Compound & Symmetry & Method & Permittivity at 633 nm (ε1) & Permittivity at 633 nm (ε2) \\
\hline
orthorhombic Cu$_{10}$ScY & Pmmm & r2SCAN & -7.1 & 11 \\
orthorhombic SnMgCa & Pnma & r2SCAN & 19 & 27 \\
Ni2Cu3Zn3 & P-62m & r2SCAN & -5.1 & 13 \\
cubic Bi$_{4}$Ca$_{12}$N$_{3}$S & Im$\bar{3}$m & r2SCAN+rVV10 & 10 & 1.6 \\
monoclinic CaSrN & P2$_{1}$/m & r2SCAN+rVV10 & 6.3 & 2.9 \\
hexagonal ZnAg$_{3}$Ba & P6$_{3}$/mmc & r2SCAN & -9.2 & 16 \\
CaPd3P & P4/nmm & r2SCAN & 1.1 & 18 \\
orthorhombic Pt$_{2}$MgCa & Pmmm & r2SCAN & -14 & 15 \\
Nb6O13 & C2/m & r2SCAN & 1.6 & 4.2 \\
tetragonal ZnVLa$_{2}$N & P4/mmm & r2SCAN & 0.25 & 19 \\
SnTaTe2 & P63/mmc & r2SCAN+rVV10 & 5.9 & 15 \\
YRu3B2 & P6/mmm & r2SCAN & -4.0 & 15 \\
monoclinic Sc$_{6}$Sb$_{3}$AsSe$_{2}$ & C2/m & r2SCAN & 6.3 & 10 \\
tetragonal Pt$_{3}$RhMg$_{4}$ & P4/mmm & r2SCAN & -15 & 16 \\
CaLaAgZn & F-43m & r2SCAN & -3.1 & 13 \\
orthorhombic SnAuCa$_{4}$N$_{2}$ & Amm2 & r2SCAN & 6.2 & 7.1 \\
hexagonal In$_{5}$RuY$_{3}$ & P$\bar{6}$2m & r2SCAN & 6.8 & 19 \\
rhombohedral Al$_{2}$Ag$_{7}$Ca$_{3}$ & R$\bar{3}$m & r2SCAN & -15 & 10 \\
monoclinic AlZn$_{8}$Ag$_{2}$ & C2/m & r2SCAN & -32 & 16 \\
tetragonal Ra$_{3}$Tl$_{2}$O$_{5}$Cl$_{2}$ & I4/mmm & r2SCAN & 4.3 & 0.97 \\
tetragonal SnPt$_{4}$Ca$_{2}$Ge$_{3}$ & P$\bar{4}$m2 & r2SCAN & -9.8 & 13 \\
Zr5Al11 & P4mm & r2SCAN & 3.9 & 27 \\
cubic InPt$_{4}$Tb & F$\bar{4}$3m & r2SCAN & 7.9 & 27 \\
cubic InAgSc$_{2}$ & Fm$\bar{3}$m & r2SCAN & 0.45 & 16 \\
Sr3Zn4Ge4 & Immm & r2SCAN & 12 & 16 \\
orthorhombic Pd$_{5}$Rh & Cmmm & r2SCAN & -18 & 22 \\
tetragonal GaNi$_{5}$Mg$_{2}$B$_{2}$ & P4/mbm & r2SCAN & -3.3 & 15 \\
hexagonal Al$_{6}$IrSi$_{2}$ & P$\bar{6}$2m & r2SCAN & 16 & 35 \\
tetragonal Cu$_{4}$ZrY$_{3}$ & P4/mmm & r2SCAN & -2.5 & 9.0 \\
tetragonal Al$_{3}$PtY & I4mm & r2SCAN & -3.0 & 22 \\
tetragonal NiCrSrAs$_{2}$ & I$\bar{4}$m2 & r2SCAN & 6.8 & 11 \\
ScRhP & P21/m & r2SCAN & 9.7 & 18 \\